Within rev-vdW-DF2, the reaction SiCl₂I* → SiCl₂* + I* on Ru/Si-terminated CsCl-type RuSi(110) (remark: this method missed its lab check; the saddle has no imaginary mode on a rigid slab) is found to have a forward barrier Ea,fwd, referenced to the adsorbed reactant of 0.21 eV.